Simulation summary

compound; space group; method; remark; enthalpy of formation [eV atom⁻¹]
Fe3 Ti2 W1; P4/mmm, no. 123; MACE-MPA-0 (machine-learned potential); -; -0.2
Ta2NbGa2; P4/mbm; PET-OMat-S (machine-learned potential); -; -0.3
Al4 Co5 Ti1; P4/mmm, no. 123; LDA; doubtful: it includes the strain energy of another functional's geometry; -0.6
Mo1 Sc2 W1; P4mm, no. 99; PBEsol; -; 0.0
Al6 Cu5 Ru1; Cmmm, no. 65; WC; -; -0.3
Al3 S1 Se3; R-3m, no. 166; HSE06; -; -0.8
Au1 Cu2 Hg1; I-4m2, no. 119; HSE06; -; 0.0
B2 Fe1; P6/mmm, no. 191; r2SCAN; doubtful: it includes the strain energy of another functional's geometry; 0.1